Compound	Space group	Theory	Remark	Result
Nb₂Co₂AlSb	I4̄2d, No. 122	r2SCAN	signs depend on the cell's orientation	piezoelectric constant d14 11.4 pC/N; piezoelectric constant d36 11.0 pC/N
WO₂(SeO₃)	Cc, No. 9	r2SCAN	signs depend on the cell's orientation	piezoelectric constant d11 18.3 pC/N; piezoelectric constant d12 -0.2 pC/N; piezoelectric constant d13 3.1 pC/N; piezoelectric constant d15 1.6 pC/N; piezoelectric constant d24 9.4 pC/N; piezoelectric constant d26 23.9 pC/N
Te2SO7	Pmn21	r2SCAN+rVV10 and r2SCAN	signs depend on the cell's orientation	piezoelectric constant d15 24.6 pC/N; piezoelectric constant d24 -16.0 pC/N; piezoelectric constant d31 5.4 pC/N; piezoelectric constant d32 -1.3 pC/N; piezoelectric constant d33 -36.1 pC/N
Ho₂Ge₂O₇ pyrogermanate	-	r2SCAN	signs depend on the cell's orientation	piezoelectric constant d14 -1.9 pC/N
La₄O₄S₃	Amm2, No. 38	r2SCAN	signs depend on the cell's orientation	piezoelectric constant d15 30.0 pC/N; piezoelectric constant d24 -2.6 pC/N; piezoelectric constant d31 0.7 pC/N; piezoelectric constant d32 -0.7 pC/N; piezoelectric constant d33 0.0 pC/N
Nb2FePdSn2	I-42d	r2SCAN	signs depend on the cell's orientation	piezoelectric constant d14 21.6 pC/N; piezoelectric constant d36 34.5 pC/N
WO2(TeO3)	Cc	r2SCAN	signs depend on the cell's orientation	piezoelectric constant d11 71.0 pC/N; piezoelectric constant d12 -6.4 pC/N; piezoelectric constant d13 -17.9 pC/N; piezoelectric constant d15 71.9 pC/N; piezoelectric constant d24 6.1 pC/N; piezoelectric constant d26 20.2 pC/N
LN-type zinc metastannate	-	r2SCAN	signs depend on the cell's orientation	piezoelectric constant d15 -5.8 pC/N; piezoelectric constant d22 -0.4 pC/N; piezoelectric constant d31 -1.7 pC/N; piezoelectric constant d33 -0.4 pC/N
manganese(II) iodate (Mn(IO₃)₂)	P2₁, No. 4	r2SCAN and HSE06	signs depend on the cell's orientation	piezoelectric constant d14 3.1 pC/N; piezoelectric constant d16 38.4 pC/N; piezoelectric constant d21 -2.8 pC/N; piezoelectric constant d22 47.7 pC/N; piezoelectric constant d23 -5.3 pC/N; piezoelectric constant d25 2.0 pC/N
AgCrTeO₆	Cc, No. 9	r2SCAN and HSE06	signs depend on the cell's orientation	piezoelectric constant d11 3.0 pC/N; piezoelectric constant d12 -1.9 pC/N; piezoelectric constant d13 -0.9 pC/N; piezoelectric constant d15 -0.1 pC/N; piezoelectric constant d24 1.0 pC/N; piezoelectric constant d26 -4.4 pC/N
BaSrMgP2	Cmc21	r2SCAN+rVV10 and r2SCAN	signs depend on the cell's orientation	piezoelectric constant d15 -1.9 pC/N; piezoelectric constant d24 -19.6 pC/N; piezoelectric constant d31 -0.5 pC/N; piezoelectric constant d32 -8.1 pC/N; piezoelectric constant d33 6.2 pC/N
CuInSiTe₄	I4̄, No. 82	r2SCAN+rVV10 and r2SCAN	signs depend on the cell's orientation	piezoelectric constant d14 2.5 pC/N; piezoelectric constant d15 2.3 pC/N; piezoelectric constant d31 3.1 pC/N; piezoelectric constant d36 9.1 pC/N
Ag₂CdSiTeSe₃	Cm, No. 8	r2SCAN+rVV10 and r2SCAN	signs depend on the cell's orientation	piezoelectric constant d31 4.1 pC/N; piezoelectric constant d32 -5.3 pC/N; piezoelectric constant d33 1.0 pC/N; piezoelectric constant d35 -1.8 pC/N
NbCoSn half-Heusler	-	r2SCAN	signs depend on the cell's orientation	piezoelectric constant d14 -21.6 pC/N
ZnIn₄P₄S	R3m, No. 160	r2SCAN+rVV10 and r2SCAN	signs depend on the cell's orientation	piezoelectric constant d15 -0.5 pC/N; piezoelectric constant d22 0.4 pC/N; piezoelectric constant d31 -0.1 pC/N; piezoelectric constant d33 0.8 pC/N
NbV2O6	P1	r2SCAN+U and HSE06	signs depend on the cell's orientation	piezoelectric constant d11 -10.8 pC/N; piezoelectric constant d12 0.9 pC/N; piezoelectric constant d13 1.6 pC/N; piezoelectric constant d14 -2.2 pC/N; piezoelectric constant d15 -2.9 pC/N; piezoelectric constant d16 -2.8 pC/N
Be2Sn2AsP3	C2	r2SCAN	signs depend on the cell's orientation	piezoelectric constant d14 -0.3 pC/N; piezoelectric constant d16 0.6 pC/N; piezoelectric constant d21 0.2 pC/N; piezoelectric constant d22 -0.1 pC/N; piezoelectric constant d23 -0.6 pC/N; piezoelectric constant d25 -0.5 pC/N
Mg₂AsN₃	Cmc2₁, No. 36	r2SCAN	signs depend on the cell's orientation	piezoelectric constant d15 -3.4 pC/N; piezoelectric constant d24 -1.5 pC/N; piezoelectric constant d31 -5.6 pC/N; piezoelectric constant d32 -6.3 pC/N; piezoelectric constant d33 15.6 pC/N
MgV4O8	Pm	r2SCAN+U and HSE06	signs depend on the cell's orientation	piezoelectric constant d31 -3.6 pC/N; piezoelectric constant d32 -4.7 pC/N; piezoelectric constant d33 7.0 pC/N; piezoelectric constant d35 -0.6 pC/N
ZnAl2Te4	P-42m	r2SCAN+rVV10 and r2SCAN	signs depend on the cell's orientation	piezoelectric constant d14 2.2 pC/N; piezoelectric constant d36 2.0 pC/N
Mg₂InVN₄	Pmn2₁, No. 31	r2SCAN	signs depend on the cell's orientation	piezoelectric constant d15 3.1 pC/N; piezoelectric constant d24 4.9 pC/N; piezoelectric constant d31 4.5 pC/N; piezoelectric constant d32 3.3 pC/N; piezoelectric constant d33 -8.8 pC/N
CuInTeS	Cc	r2SCAN+rVV10 and r2SCAN	signs depend on the cell's orientation	piezoelectric constant d31 2.3 pC/N; piezoelectric constant d32 -2.6 pC/N; piezoelectric constant d33 0.3 pC/N; piezoelectric constant d35 -0.4 pC/N
Te₂SeO₇	Pmn2₁, No. 31	r2SCAN+rVV10 and r2SCAN	signs depend on the cell's orientation	piezoelectric constant d15 13.1 pC/N; piezoelectric constant d24 1.2 pC/N; piezoelectric constant d31 5.5 pC/N; piezoelectric constant d32 3.5 pC/N; piezoelectric constant d33 9.7 pC/N
SrP	P6̄2m, No. 189	r2SCAN+rVV10 and r2SCAN	signs depend on the cell's orientation	piezoelectric constant d11 -1.9 pC/N
SrAg₂GeSe₂S₂	C2, No. 5	r2SCAN	signs depend on the cell's orientation	piezoelectric constant d14 8.0 pC/N; piezoelectric constant d16 -3.5 pC/N; piezoelectric constant d21 3.9 pC/N; piezoelectric constant d22 1.3 pC/N; piezoelectric constant d23 -12.0 pC/N; piezoelectric constant d25 33.5 pC/N
distorted infinite-layer CaFeO₂	-	r2SCAN+U and HSE06	signs depend on the cell's orientation	piezoelectric constant d14 20.3 pC/N; piezoelectric constant d36 7.5 pC/N
CuZn2AlSe4	I-42m	r2SCAN	signs depend on the cell's orientation	piezoelectric constant d14 -1.1 pC/N; piezoelectric constant d36 -0.6 pC/N
La2YB10O19	C2	PBEsol	signs depend on the cell's orientation	piezoelectric constant d14 -3.1 pC/N; piezoelectric constant d16 0.7 pC/N; piezoelectric constant d21 -0.2 pC/N; piezoelectric constant d22 1.6 pC/N; piezoelectric constant d23 -0.1 pC/N; piezoelectric constant d25 -0.1 pC/N
3R-molybdenum disulfide	-	r2SCAN+rVV10 and r2SCAN	signs depend on the cell's orientation	piezoelectric constant d15 0.3 pC/N; piezoelectric constant d22 -3.1 pC/N; piezoelectric constant d31 -0.1 pC/N; piezoelectric constant d33 2.0 pC/N
lithium iron silicate (Li₂FeSiO₄)	Pmn2₁, No. 31	r2SCAN+U and HSE06	signs depend on the cell's orientation	piezoelectric constant d15 -4.8 pC/N; piezoelectric constant d24 -8.4 pC/N; piezoelectric constant d31 -3.9 pC/N; piezoelectric constant d32 -4.9 pC/N; piezoelectric constant d33 11.1 pC/N
CuIn5Te8	P-42m	r2SCAN+rVV10 and r2SCAN	signs depend on the cell's orientation	piezoelectric constant d14 -7.2 pC/N; piezoelectric constant d36 -6.6 pC/N
3C-gallium phosphide	-	r2SCAN	signs depend on the cell's orientation	piezoelectric constant d14 -2.0 pC/N